With optPBE-vdW, we obtain for tetragonal CdSn₃Se₄ (cadmium tin selenide) (P4/mmm) a density of states N(E) averaged over approximately E_F ± 0.2 eV of 0.100 states/eV per atom.